Calculated properties

HSE06 run on O_i near the a-HfO2/a-In3GaZn2O8 interface, 2.8 Å into the amorphous HfO2 from interface 1, bonded to 3 Hf + 1 O at charge +2, bonded to 3 Hf at charge -2 (remark: one site in one model; the defect moves or rebonds away from this site; a charge may be bound only by the small cell; this method missed its lab check) finished: Fermi contact coupling of 17O at the atom carrying the most spin, charge state +1 = -36.4 MHz